Relaxed structures from a DFT study of the gas-phase oxidative addition Rh(Me-amd)(CO) + CH4 → RhH(Me-amd)(CH3)(CO); Me-amd: N,N'-dimethylacetamidinate

They can include metastable forms and fragments. Learned potentials proposed many of the starting structures.

A free molecule (6 C, 13 H, 2 N, 1 O and 1 Rh atoms, singlet), relaxed in ωB97X-D3(BJ):
23
pbc="F F F"
Rh 0.032 -0.261 -1.43
C 1.605 0.419 -2.548
H 1.406 0.686 -3.597
H 2.056 1.295 -2.054
H 2.347 -0.403 -2.536
C -2.421 -1.205 0.769
H -2.425 -1.792 1.706
H -3.044 -0.305 0.935
H -2.921 -1.814 0.002
N -1.086 -0.885 0.326
C -0.209 -0.271 1.097
C -0.434 0.04 2.552
H -0.912 -0.809 3.061
H 0.504 0.283 3.067
H -1.112 0.904 2.641
N 0.881 0.088 0.41
C 1.927 0.927 0.942
H 2.707 1.048 0.177
H 2.41 0.478 1.828
H 1.574 1.938 1.219
C -0.901 -0.646 -2.988
O -1.47 -0.832 -3.96
H -0.516 1.119 -1.619

The reactants' complex (6 C, 13 H, 2 N, 1 O and 1 Rh atoms, singlet), relaxed in ωB97X-D3(BJ):
23
pbc="F F F"
Rh -0.128 -1.202 -0.519
C 0.814 1.256 -2.301
H 0.648 0.703 -3.237
H 0.538 2.309 -2.485
H 1.897 1.218 -2.075
N 0.005 0.672 -1.259
C -0.121 1.212 -0.049
C 0.333 2.603 0.297
H 1.428 2.614 0.427
H -0.129 2.958 1.226
H 0.087 3.304 -0.513
N -0.639 0.335 0.8
C -0.688 0.565 2.225
H 0.312 0.694 2.681
H -1.165 -0.299 2.711
H -1.296 1.451 2.481
C 0.401 -2.165 -1.995
O 0.748 -2.719 -2.94
C -0.624 -3.095 0.901
H 0.372 -2.601 0.685
H -0.836 -2.93 1.964
H -0.48 -4.159 0.678
H -1.477 -2.723 0.299
